Computed values

Crystal & Symmetry & System & Method & Result \\
\hline
rhombohedral LiNbSe₃ & No. 161 & - & HSE06@PBE & calculated band gap 1.14 eV \\
Mg2Cd3O5 & I-4m2 & at 12 GPa & PET-OMat-S (machine-learned potential) & volume 13.6 Å³/atom \\